DFT results

We ran GGA-PBEsol on BaSr3O8 (Pmm2) and found that its onset of the high-absorption region (α ≥ 10/μm) is 5.427 eV, its reflectance R at λ = 589 nm is 8.639 %, its n at 589 nm is 1.833, its optical extinction coefficient at a wavelength of 589 nm is 0.000, its n at 193 nm is 2.170 and its optical extinction coefficient at a wavelength of 193 nm is 0.316. We ran GGA-PBEsol on Hg2SiGeO6 (R-3) and found that its onset of the high-absorption region (α ≥ 10/μm) is 3.001 eV, its reflectance R at λ = 589 nm is 20.54 %, its n at 589 nm is 2.646, its optical extinction coefficient at a wavelength of 589 nm is 0.159, its n at 193 nm is 2.189 and its optical extinction coefficient at a wavelength of 193 nm is 0.871.